DFT results

calcium manganese indium sulfide (CaMnIn₄S₈) (R3m), Ga replacing In (GaIn) (4-fold site), 1 in 8 by r2SCAN (remark: not the ground state) -> substitution energy E_sub 0.46 eV
Sr-Pd-Cu-Sn compound Sr₂PdCu₃Sn₄ (C222), La replacing Sr (LaSr), 1 in 6 by PBEsol -> substitution energy E_sub -0.63 eV
Ba₂Se₃S (P1), As replacing Se (AsSe) (site 2 of 3), 1 in 18 by HSE06 -> substitution energy E_sub 1.44 eV
PtCu3 (Pm-3m), Re substituting for Cu, 1 in 24 by PBEsol -> substitution energy E_sub 1.17 eV
TaW6Al (P4/mmm), Ge substituting for Al, 1 in 4 by BEEF-vdW (remark: doubtful: it includes the strain energy of another functional's geometry) -> substitution energy E_sub 0.76 eV
L12 TiPt3 (Pm-3m), Zn substituting for Ti, 1 in 8 by r2SCAN+SOC (remark: doubtful) -> substitution energy E_sub 1.20 eV
titanium iridium germanide (Ti₃Ir₂Ge₃) (P6̄2m), Ga replacing Ge (GaGe), 1 in 9 by BLYP (remark: doubtful: it includes the strain energy of another functional's geometry) -> substitution energy E_sub -0.13 eV
antifluorite dimagnesium carbide, Cd replacing Mg (CdMg), 1 in 32 by PET-OMat-S (machine-learned potential) -> substitution energy E_sub 1.16 eV
Hf5S6Se2Te2 (Cm), Lu substituting for Hf (next to 4 S, 1 Se and 1 Te), 1 in 10 by r2SCAN+rVV10 (remark: doubtful: it includes the strain energy of another functional's geometry) -> substitution energy E_sub -0.54 eV
β-GaSe (P63/mmc), Ti substituting for Ga, 1 in 16 by r2SCAN+D3(BJ)-ATM (remark: doubtful: it includes the strain energy of another functional's geometry) -> substitution energy E_sub 0.54 eV
Co-Al compound Co₅Al₆ (C2/m), Ga replacing Al (GaAl) (12-fold site), 1 in 18 by r2SCAN -> substitution energy E_sub 0.43 eV
V-Cr compound VCr₃ (P4/mmm), Mn replacing vanadium (Mn_V), 1 in 8 by r2SCAN -> substitution energy E_sub 0.54 eV